{"formula": "amorphous Al2O3 surface with an OH density of 7.2 nm⁻²", "case": "reaction C3H9OSi* + H* → C3H10OSi at a full inhibitor layer of (diethylamino)trimethylsilane (bound by SiMe3(NEt2) + H* → SiC3H9* + C4H11N; 2.7 per nm²), 1.11 nm² periodic slab model", "xc": "transition-state theory on r²SCAN+rVV10", "remark": "this method missed its lab check on layers' densities and losses; one patch of a glass that a learned potential made; the slab has a lower form", "log10 of the desorption rate constant of the gaseous product in s⁻¹ at 250 °C": 9.1}
{"formula": "amorphous SiO2 surface with an OH density of 4.1 nm⁻²", "case": "reaction O-H* + RuCp2 → O-Ru(C5H5)* + CpH (RuCp2 = bis(cyclopentadienyl)ruthenium) at a full inhibitor layer of bis(dimethylamino)dimethylsilane (bound by SiMe2(NMe2)2 + H* → SiC4H12N* + C2H7N; 2.1 per nm²), less one molecule per cell,, lateral cell area 1.45 nm², under 10 Pa of gas", "xc": "transition-state theory on r²SCAN+rVV10", "remark": "not checked against measurements; one patch of a glass that a learned potential made; the reference layer relaxed to a lower form; the slab has a lower form; with estimated vibrations", "log10 of the desorption rate constant of the gaseous product in s⁻¹ at 250 °C": 6.9, "decadic logarithm of the reaction probability per incident molecule at 250 °C": -21.0}
{"formula": "amorphous Si3N4 (4.3 NH2 and 4.3 NH per nm²) with WCl5 chemisorbed at a surface N-H site as N-WCl4* after loss of HCl", "case": "reaction WCl4* + H2 → WHCl3* + HCl, lateral cell area 1.16 nm², under 10 Pa of gas", "xc": "transition-state theory on r²SCAN+rVV10", "remark": "not checked against measurements; its edge-sharing tetrahedra may be unusually reactive; one patch of a glass that a learned potential made; the slab has a lower form", "log10 of the desorption rate constant of the gaseous product in s⁻¹ at 250 °C": 11.0, "decadic logarithm of the reaction probability per incident molecule at 250 °C": -14.2}
{"formula": "Si(110) covered by a monolayer of hydrogen (one atom bound to each uppermost Si)", "case": "reaction Si-H* + SiH3Me → Si-SiH2Me* + H2 (SiH3Me = methylsilane), lateral cell area 1.25 nm², under 10 Pa of gas", "xc": "transition-state theory on ωB97M-V//r²SCAN+rVV10", "remark": "not checked against measurements", "log10 of the desorption rate constant of the gaseous product in s⁻¹ at 250 °C": 11.6}
{"formula": "amorphous HfO2 with 6.7 OH per nm²", "case": "reaction [C4H9O3P]H* + HfI4 → [C4H9O3P]HfI3* + HI at a full inhibitor layer of butylphosphonic acid (bound by BuPO3H2 + OH* → PC4H10O3* + H2O; 3.3 per nm²), less one molecule per cell,, 1.19 nm² cell, gas at 10 Pa", "xc": "transition-state theory on r²SCAN+rVV10", "remark": "not checked against measurements; one patch of a glass that a learned potential made; with estimated vibrations", "log10 of the desorption rate constant of the gaseous product in s⁻¹ at 250 °C": 8.2, "decadic logarithm of the reaction probability per incident molecule at 250 °C": 0.0}
{"formula": "native oxide of tungsten, modeled as amorphous WO3 with 4.1 OH per nm²", "case": "reaction C3H9Si* + H2 → C3H10Si + H* at a full inhibitor layer of (dimethylamino)trimethylsilane (bound by SiMe3(NMe2) + H* → SiC3H9* + C2H7N; 2.7 per nm²), lateral cell area 1.46 nm², under 10 Pa of gas", "xc": "transition-state theory on optB88-vdW//r²SCAN+rVV10", "remark": "r2SCAN+rVV10 missed its lab check on layers' densities and losses; one patch of a glass that a learned potential made", "log10 of the desorption rate constant of the gaseous product in s⁻¹ at 250 °C": 11.9}
{"formula": "amorphous TiO2 surface with an OH density of 4.1 nm⁻²", "case": "reaction C4H9S* + H2 → BuSH + H* at a full inhibitor layer of butanethiol (bound by BuSH + OH* → C4H9S* + H2O; 2.7 per nm²), lateral cell area 1.46 nm², under 10 Pa of gas", "xc": "transition-state theory on r²SCAN+rVV10", "remark": "this method missed its lab check on layers' densities and losses; one patch of a glass that a learned potential made", "log10 of the desorption rate constant of the gaseous product in s⁻¹ at 250 °C": 8.8, "decadic logarithm of the reaction probability per incident molecule at 250 °C": -14.3}
{"formula": "bare W(110)", "case": "reaction C5H7O2* + NH3 → Hacac + NH2* at a full inhibitor layer of acetylacetone (enol) (bound by Hacac → C5H7O2* + ½ H2; 2.7 per nm²), 1.48 nm² cell, gas at 10 Pa", "xc": "transition-state theory on r²SCAN+rVV10", "remark": "this method missed its lab check on layers' densities and losses", "log10 of the desorption rate constant of the gaseous product in s⁻¹ at 250 °C": 3.1, "decadic logarithm of the reaction probability per incident molecule at 250 °C": -16.1}
{"formula": "amorphous Si2N2O with 1.7 NH2, 3.4 OH and 3.4 NH per nm²", "case": "reaction O-H* + GeH4 → O-GeH3* + H2, 1.18 nm² cell, gas at 10 Pa", "xc": "transition-state theory on HSE06-D3(BJ)//r²SCAN+rVV10", "remark": "not checked against measurements; its edge-sharing tetrahedra may be unusually reactive; one patch of a glass that a learned potential made; the slab has a lower form", "log10 of the desorption rate constant of the gaseous product in s⁻¹ at 250 °C": 12.1}
{"formula": "bare Ru(0001)", "case": "reaction [C6H17NSi2]H* + Hf(NMe2)4 → [C6H17NSi2]Hf(NMe2)3* + HNMe2 (Hf(NMe2)4 = tetrakis(dimethylamido)hafnium) at a full inhibitor layer of hexamethyldisilazane (bound by SiMe3(NHSiMe3) → Si2C6H18N* + ½ H2; 1.9 per nm²), 1.57 nm² cell, gas at 10 Pa", "xc": "transition-state theory on r²SCAN+rVV10", "remark": "not checked against measurements; other bonds change too; with estimated vibrations", "log10 of the desorption rate constant of the gaseous product in s⁻¹ at 250 °C": 9.5, "decadic logarithm of the reaction probability per incident molecule at 250 °C": -6.3}
{"formula": "H-terminated Ge(100)-(2×1), one H per surface dimer atom", "case": "reaction Ge-H* + GeH4 → Ge-GeH3* + H2, lateral cell area 1.28 nm², under 10 Pa of gas", "xc": "transition-state theory on optB88-vdW//r²SCAN+rVV10", "remark": "not checked against measurements; other bonds change too", "log10 of the desorption rate constant of the gaseous product in s⁻¹ at 250 °C": 12.1}
{"formula": "Si0.5Ge0.5(100)-(2×1):H (1 H per dimer atom)", "case": "reaction Si-H* + BuSH → Si-SBu* + H2 (BuSH = butanethiol), lateral cell area 1.22 nm², under 10 Pa of gas", "xc": "transition-state theory on optB88-vdW//r²SCAN+rVV10", "remark": "not checked against measurements; one random arrangement of the alloy", "log10 of the desorption rate constant of the gaseous product in s⁻¹ at 250 °C": 12.2}